Calculated properties

| Formula | System | Theory | Remark | Result |
|---|---|---|---|---|
| uncovered (110) face of tantalum | surface Ta atom (bonded to 10 Ta, and to Cl of the adsorbate; level with the adsorbate-free surface's top heavy atom) beside reacted ClF3 (split into Cl (on Ta) and 3 × F (on Ta)), coverage 0.81 per nm² | RPBE ΔSCF on r2SCAN+rVV10 geometries | its lab check passed, but had no case like this; other products may be lower | core-level Ta 4f7/2 binding energy (from the Fermi level, calibrated to one measured line) 22.06 eV; core-level Ta 4f7/2 binding-energy shift (relative to the substrate's own line) 0.49 eV |
| bare cubic TaN(100), distorted | surface Ta atom (bonded to 5 N, and to N of the adsorbate; level with the adsorbate-free surface's top heavy atom) beside adsorbed atomic N, coverage 0.65 per nm² | r2SCAN ΔSCF on r2SCAN+rVV10 geometries | its lab check passed, but had no case like this; the thin slab distorts; the surface is metastable, as it has a lower form; the slab is probably too thin, so it may be 0.4 eV off; its calibration, in a metal, may not carry over; a bond of the surface opens | core-level Ta 4f7/2 binding energy (from the Fermi level, calibrated to one measured line) 23.13 eV |
| H-covered Si(100)-p(2×1) with all dimers doubly occupied (one H per dimer Si) | Ta atom (in a molecule with no bond to the surface; bonded to 5 N) of intact adsorbed Ta(NMe2)5, coverage 0.85 per nm² | HSE06 ΔSCF on r2SCAN+rVV10 geometries | its lab check passed, but had no case like this; its calibration, in a metal, may not carry over; less sure for a transition metal in a compound | core-level Ta 4f7/2 binding energy (from the vacuum level of the adsorbate-free surface, calibrated to one measured line) 28.62 eV |
| hydroxylated (001) surface of monoclinic ZrO₂ with 7.5 bridging OH groups per nm² | Ta atom (in C12H29N3Ta; bonded to 3 N, and to 3 O of the surface) of the adsorbed product of the step O-H* + Ta(NtBu)(NEt2)3 → O-Ta(NtBu)(NEt2)2* + HNEt2, coverage 0.93 per nm² | PBEsol ΔSCF on r2SCAN+rVV10 geometries | its lab check passed, but had no case like this; its calibration, in a metal, may not carry over; the product may have lower forms; less sure for a transition metal in a compound | core-level Ta 4f7/2 binding energy (from the vacuum level of the adsorbate-free surface, calibrated to one measured line) 28.73 eV |
| (100)-oriented Si₀.₅Ge₀.₅ with a bare surface (tilted dimers, p(2×2) superstructure) | Ta atom (bonded to 5 Cl, and to Ge of the surface) of intact adsorbed TaCl5, coverage 0.82 per nm² | r2SCAN ΔSCF on r2SCAN+rVV10 geometries | its lab check passed, but had no case like this; one random arrangement of the alloy; partly dissociated, with a bond stretched by over 18%; its calibration, in a metal, may not carry over; less sure, as electrons probably drifted into a level that the hole pulls down; less sure for a transition metal in a compound | core-level Ta 4f7/2 binding energy (from the vacuum level of the adsorbate-free surface, calibrated to one measured line) 30.76 eV |
| β-Si3N4(0001) with 6.0 NH2 and 6.0 NH per nm² | Ta atom (in Cl4Ta; bonded to 4 Cl, and to N of the surface) of the adsorbed product of the step N-H* + TaCl5 → N-TaCl4* + HCl, coverage 0.67 per nm² | PBEsol ΔSCF on r2SCAN+rVV10 geometries | its lab check passed, but had no case like this; its calibration, in a metal, may not carry over; the product may have lower forms; less sure for a transition metal in a compound | core-level Ta 4f7/2 binding energy (from the vacuum level of the adsorbate-free surface, calibrated to one measured line) 28.87 eV |
| bare GaAs(110) | Ta atom (bonded to 5 Cl, and to As of the surface) of intact adsorbed TaCl5, coverage 0.74 per nm² | PBEsol ΔSCF on r2SCAN+rVV10 geometries | its lab check passed, but had no case like this; its calibration, in a metal, may not carry over; less sure, as electrons probably drifted into a level that the hole pulls down; less sure for a transition metal in a compound | core-level Ta 4f7/2 binding energy (from the vacuum level of the adsorbate-free surface, calibrated to one measured line) 30.50 eV |
| clean NiSi(010) slab (Miller indices referred to the Pnma cell with b shortest) | Ta atom (bonded to 4 N) of intact adsorbed Ta(NtBu)(NEt2)3, coverage 0.44 per nm² | PBEsol ΔSCF on r2SCAN+rVV10 geometries | its lab check passed, but had no case like this; the thin slab distorts; the surface is metastable, as it has a lower form; its calibration, in a metal, may not carry over; less sure for a transition metal in a compound | core-level Ta 4f7/2 binding energy (from the Fermi level, calibrated to one measured line) 24.04 eV |
| Ge(100)-(2×1), with one H on each dimer atom | Ta atom (in C8H24N4Ta; bonded to 4 N, and to Ge of the surface) of the adsorbed product of the step Ge-H* + Ta(NMe2)5 → Ge-Ta(NMe2)4* + HNMe2, coverage 0.78 per nm² | PBEsol ΔSCF on r2SCAN+rVV10 geometries | its lab check passed, but had no case like this; its calibration, in a metal, may not carry over; the product may have lower forms; less sure, as electrons probably drifted into a level that the hole pulls down; less sure for a transition metal in a compound | core-level Ta 4f7/2 binding energy (from the vacuum level of the adsorbate-free surface, calibrated to one measured line) 29.30 eV |